First-principles data

* Be2SiO4 [I-42d, tetragonal], temperature: 300: HSE06 hybrid DFT lattice thermal cond. κ_latt ∥ c (T = 300 K, HSE06, Boltzmann eq.) 83.23 W/(m·K)
* cubic La2O3 [Ia-3, cubic], temperature: 300: HSE06 hybrid DFT lattice thermal cond. κ_latt ∥ c (T = 300 K, HSE06, Boltzmann eq.) 6.43 W/(m·K)
* WZ AlAs, temperature: 300: HSE06 hybrid DFT lattice thermal cond. κ_latt ∥ c (T = 300 K, HSE06, Boltzmann eq.) 79.58 W/(m·K) [measured: AlAs (sphalerite, F-43m): thermal conductivity 84 W/(m K) (300 K)]
* BaGa(BO3)F2 [P63/m], temperature: 300: HSE06 hybrid DFT lattice thermal cond. κ_latt ∥ c (T = 300 K, HSE06, Boltzmann eq.) 1.50 W/(m·K)